Computed values

formula & symmetry & system & method & result \\
\hline
BaYAgCuO5 & P4mm & -0.5% biaxial strain in the (001) plane & PET-OMat-S (machine-learned potential) & energy relative to the unstrained structure 0.533 meV atom⁻¹; avg. in-plane stress (+ = tension) -1.184 GPa \\
Cd2Zn6S7Se & P3m1 & +0.8% biaxial strain in the (0001) plane & Stillinger-Weber (force field) & energy relative to the unstrained structure 1.225 meV atom⁻¹; avg. in-plane stress (+ = tension) 1.149 GPa \\
silica (SiO2) & Fddd & +3.6% uniaxial strain along [001] & non-SCC DFTB (tight binding) & energy relative to the unstrained structure 5.348 meV atom⁻¹; σ_uniaxial (tensile > 0) 3.831 GPa \\
YSc2In2N5 & R-3m & -1.5% biaxial strain in the (0001) plane & MACE-MPA-0 (machine-learned potential) & energy relative to the unstrained structure 7.187 meV atom⁻¹; avg. in-plane stress (+ = tension) -6.167 GPa \\